Simulation summary

## cubic In2O3, Zn_In defect, at the In site with 6 O neighbors (average distance 2.19 Å), spin moment 2 μB in the +1 charge state and 1 μB in the 0 charge state
HISS results
remark: the same atoms are lower as another defect; the host also self-traps holes; such values missed their lab check
vertical optical ionization energy, hole to the valence band, initial charge state +1: 2.37 eV

## ZrC [Fm-3m], Ir migration by the vacancy mechanism, on Zr's site, paired with a vacancy of Zr
r²SCAN results
remark: this method missed its lab check; a lower path may be missing
activation energy of diffusion at a fixed vacancy concentration: 3.24 eV

## gas-phase protonolysis NiCl2 + (CH3)3CNH2 → Ni((CH3)3CNH)Cl + HCl
collision-limit rate theory on PBE0-D3(BJ)//ωB97X-D3(BJ) results
remark: the same calculation in ωB97M-V missed its lab check on rates; no saddle was found, and the real rate may be far lower; the pair may be trapped as a complex
log10 of an upper limit on the rate constant (cm³ molecule⁻¹ s⁻¹) at 100 °C in the high-pressure limit: -17.5
log10 of an upper limit on the rate constant (cm³ molecule⁻¹ s⁻¹) at 200 °C in the high-pressure limit: -15.8
log10 of an upper limit on the rate constant (cm³ molecule⁻¹ s⁻¹) at 300 °C in the high-pressure limit: -14.7
log10 of an upper limit on the rate constant (cm³ molecule⁻¹ s⁻¹) at 400 °C in the high-pressure limit: -13.9

## a-SiO2 surface with 4.1 Si-CH3 moieties per nm², recoil ejection of Si(CH3)2 from the surface, outward normal recoil of the entire Si(CH3)2 group, E = 15.83 eV (2 Si-O bonds to the substrate, Si depth 2.64 Å from the topmost atom), 1.45 nm² lateral cell, 0 K, 1 trajectory, ejected fragment = kicked atoms + ligands carried along − any that split off
r2SCAN molecular dynamics results
remark: a learned potential made the glass
sphere-projected magnetic moment of the leaving fragment at 7.45 fs: 0.00 μB
sphere-projected magnetic moment of the leaving fragment at 15.94 fs: 0.00 μB
sphere-projected magnetic moment of the leaving fragment at 24.02 fs: 0.00 μB
sphere-projected magnetic moment of the leaving fragment at 35.1 fs: 0.00 μB
sphere-projected magnetic moment of the leaving fragment at 46.32 fs: 0.00 μB
sphere-projected magnetic moment of the leaving fragment at 57.96 fs: 0.00 μB

## MgZn7Se8 [F-43m], Rh on Zn's site, an ordered alloy, on the 4b site with 4 Se neighbours at a mean 2.47 Å, with the pure elements as reservoirs
HSE06 results
remark: a hybrid suits this metal reservoir poorly; not checked against measurements
formation energy with the Fermi level at midgap: 1.99 eV
energetically most favorable charge state, Fermi level halfway between VBM and CBM: 0.00 e
defect formation energy of the +1 charge state for EF at the valence band edge: 1.70 eV
defect formation energy of the 0 charge state for EF at the valence band edge: 1.99 eV
defect formation energy of the -1 charge state for EF at the valence band edge: 4.03 eV

## one Se atom on free-standing monolayer h-BN with a single B vacancy whose 3 rim atoms are replaced by O
transition-state theory on RPBE-D3(0) on r2SCAN+rVV10 geometries results
remark: not checked against measurements; bonds of the sheet break open; the atom probably desorbs more easily than it passes; rough, by a factor of ten or more; no tunnelling
base-10 logarithm of the through-sheet barrier-crossing rate in s⁻¹ (from the landing position, 25 °C): -43.0
base-10 logarithm of the through-sheet barrier-crossing rate in s⁻¹ (from the landing position, 400 °C): -12.6

## wet-etch step in which HBr in water breaks the In-Sb bond of the InSb cluster model InCl2(H2O)-SbH2, 3 additional explicit water molecules, 1 M pre-associated etchant, alternative to the lowest pathway found, incoming group binds to the metal first
ωB97M-V/C-PCM//B3LYP-D4 results
remark: this method missed its lab check; the metal has fewer neighbors than in many solids, so may react far more easily than its film; the metal may hold too few waters; ωB97M-V's barriers on metals are below measured ones
Gibbs free energy barrier at 25 °C (largest rise from the reactants or any preceding minimum): 81.0 kJ/mol

## CN adlayer on the Al/Ru-terminated RuAl(110) surface, supercell area of 1.01 nm²
r2SCAN+rVV10//rev-vdW-DF2 results
remark: not checked against measurements; the slab's lower magnetic state isn't used
adlayer formation energy per adsorbate at 1.0 nm⁻², from CH4(g), NH3(g) and H2(g): 1.86 eV
adlayer formation energy per adsorbate at 3.0 nm⁻², from CH4(g), NH3(g) and H2(g): 1.91 eV
adlayer formation energy per adsorbate at 3.9 nm⁻², from CH4(g), NH3(g) and H2(g): 1.88 eV
adlayer formation energy per adsorbate at 5.9 nm⁻², from CH4(g), NH3(g) and H2(g): 2.02 eV
adlayer formation energy per adsorbate at 7.9 nm⁻², from CH4(g), NH3(g) and H2(g): 2.05 eV
adlayer formation energy per adsorbate at 9.9 nm⁻², from CH4(g), NH3(g) and H2(g): 2.54 eV